GGA-PBEsol predicts that Sc₂Zn₃O₆ [R3m, No. 160] has an elastic constant C13 of 93.62 GPa, an elastic constant C33 of 236.7 GPa, an elastic constant C44 of 43.60 GPa, a Poisson's ratio (Voigt–Reuss–Hill average) of 0.350, an aggregate compressional wave velocity VP of 6.829 km/s and a transverse sound velocity vt of the polycrystalline aggregate of 3.281 km/s.
GGA-PBEsol predicts that AlB2-type Zn₂Sc has an elastic constant C13 of 52.09 GPa, an elastic constant C33 of 113.9 GPa, an elastic constant C44 of 53.05 GPa, a polarization-averaged intraband plasma energy of 5.652 eV, a basal-plane Drude plasma energy ħω_p of 4.907 eV and a c-axis Drude plasma frequency of 6.904 eV.